[derived from HSE06, and from the study of doping limits (r2SCAN, against HSE06's band edges)] Sr4TiN4 in P-1: separation of the n-type and p-type Fermi-level pinning energies = 1.96 eV